First-principles data

We ran r²SCAN on the (01-11) surface of Ba3Sc2TaO9 (P-3m1) (ending in Ba3O3 over Sc2TaO6) and found that its work function φ is 3.8 eV.

We ran r²SCAN on a neutral Si vacancy in V4SiC2 (Cmcm) (Si-rich) and found that its E_f (unrelaxed) is 2.37 eV and its change in total magnetization is 0.0 Bohr magnetons.